Calculated properties

[DFT (r2SCAN)] rhombohedral BiPd6As (R-3m, no. 166), uniaxial [0001] strain of +1.5%: mean transverse normal strain = -0.472 %
[hybrid DFT (HSE06)] trigonal NiKO6I (P312, no. 149), uniaxial [0001] strain of -1.2%: mean transverse normal strain = 0.087 %